r2SCAN+rVV10 gives Na2LiBiCl6 in R3 a calculated least direct gap of 4.53 eV and a calculated band gap with spin-orbit coupling of 3.24 eV.